Calculated properties

| crystal | system | method | remark | result |
|---|---|---|---|---|
| near-interfacial O_i defect in an a-HfO$_{2}$/a-SiO$_{2}$ stack | 5.3 Å deep in the amorphous HfO$_{2}$ measured from interface #1, number of bonds: 2 to O for charge +2 e, 3 to Hf for charge -2 e | hybrid DFT (HSE06) | one site in one model; a metastable level; the glass itself may hold the carrier; the defect moves or rebonds away from this site; not converged with the cell's size; this method missed its lab check | (+1/0) charge transition level above the a-HfO$_{2}$ VBM 0.94 eV; (+1/0) charge transition level below the CBM of amorphous HfO$_{2}$ 4.62 eV; (+1/0) charge transition level above the a-SiO$_{2}$ VBM 1.68 eV; (+1/0) charge transition level below the CBM of amorphous SiO$_{2}$ 5.79 eV |
| near-interface Ge vacancy in HfO$_{2}$/Ge(001) | in Ge, 4.7 Å from interface 1 (upper Ge(001) face in contact with HfO$_{2}$), site coordinated by 4 Ge | hybrid DFT (HSE06) | one site in one model; one charge is only metastable; this method missed its lab check | (+1/0) charge transition level above the a-HfO$_{2}$ VBM 1.57 eV; (+1/0) charge transition level below the CBM of amorphous HfO$_{2}$ 3.98 eV |
| near-interface V_Mo in a-HfO$_{2}$/1L MoS$_{2}$ | 3.0 Å from interface 1 on the monolayer MoS$_{2}$ side, 6-fold S-coordinated site | HSE06+D3(BJ) | one site in one model; includes a wider rearrangement of the stack; the carrier is trapped on other atoms nearby; not converged with the cell's size; this method missed its lab check | (+3/+2) charge transition level above the a-HfO$_{2}$ VBM 1.57 eV; (+3/+2) charge transition level below the CBM of amorphous HfO$_{2}$ 3.98 eV; trap level E$_{t}$(+2/+1) measured from E$_{V}$ of the MoS$_{2}$ monolayer 0.86 eV; trap depth ε(+2/+1) below the monolayer MoS$_{2}$ CBM 1.26 eV; (+2/+1) charge transition level above the a-HfO$_{2}$ VBM 1.68 eV; (+2/+1) charge transition level below the CBM of amorphous HfO$_{2}$ 3.88 eV |
| near-interfacial O_i defect in an a-HfO$_{2}$/a-Al$_{2}$O$_{3}$ stack | distance to interface 1 = 5.5 Å, in a-Al$_{2}$O$_{3}$, local coordination 1 Al + 1 O at q = +1, 3 Al at q = -2 | HISS | one site in one model; not converged with the cell's size; the same calculation in HSE06 missed its lab check | (0/-2) charge transition level above the a-HfO$_{2}$ VBM 2.22 eV |